Task: estimate the r2SCAN+rVV10 with HSE06 band edges result for Pr2O2S(0001) (P-3m1) on a SrGa2Te4(010) (Cccm) substrate (remark: 4f levels left out).
Answer: valence band offset ΔEv (positive if lower in SrGa2Te4) -1.63 eV and conduction band offset ΔEc (positive if lower in SrGa2Te4) 1.40 eV

Task: estimate the r2SCAN+rVV10 with HSE06 band edges result for ZnAl2O4(100) (Fd-3m) on a SiGe(110) (F-43m) substrate, coincidence cell 2.
Answer: valence band offset ΔEv (positive if lower in SiGe) -5.21 eV and conduction band offset ΔEc (positive if lower in SiGe) -0.183 eV

Q: What does r2SCAN+rVV10 with HSE06 band edges give for InAs(110) (F-43m) on an As2Te3(201) (C2/m) substrate?
A: The valence band offset ΔEv (positive if lower in As2Te3) is 0.197 eV and the conduction band offset ΔEc (positive if lower in As2Te3) is -0.177 eV.

Task: estimate the r2SCAN+rVV10 with HSE06 band edges result for Pr2O3(01-11) (P-3m1) on a TaON(100) (P21/c) substrate (remark: 4f levels left out).
Answer: valence band offset ΔEv (positive if lower in TaON) -0.358 eV and conduction band offset ΔEc (positive if lower in TaON) 1.76 eV